ZrSeS (P-3m1): calculated and measured properties

### Band gap
| source | value | notes |
|---|---|---|
| r2SCAN+rVV10 | 0.54 eV | calculated |
| DD-r2SCANH with spin-orbit coupling | 0.88 eV | calculated |
| r2SCAN meta-GGA | 0.62 eV | calculated |
| HSE06 hybrid DFT | 0.97 eV | calculated |
| LDA (VWN) | 0.00 eV | calculated |
| vdW-DF3-opt2 | 0.49 eV | calculated |
| DFT-LDA | 0.19 eV | calculated |
| PBE0@PBE | 2.10 eV | calculated |
| DFT (PBE) | 0.00 eV | calculated |
| rVV10 | 0.57 eV | calculated |
| r2SCAN+D3(BJ) | 0.55 eV | calculated |
| HSE06@PBE | 1.28 eV | calculated |
| SCAN | 0.33 eV | calculated |
| B3LYP | 1.11 eV | calculated |
| lab | 1.46 eV | single crystal, n-type, approximate |